| compound | case | functional | remark | titanium 2p3/2 electron binding energy below the Fermi level after calibration against a single experimental peak [eV] |
|---|---|---|---|---|
| TiN(100) (clean surface) | surface Ti atom (bonded to 5 N, and to C of the adsorbate; 0.1 Å below the adsorbate-free surface's top heavy atom) beside intact adsorbed GaEt3, coverage = 0.86/nm2 | RPBE ΔSCF on r2SCAN+rVV10 geometries | its lab check passed, but had no case like this; its calibration, in a metal, may not carry over | 454.81 |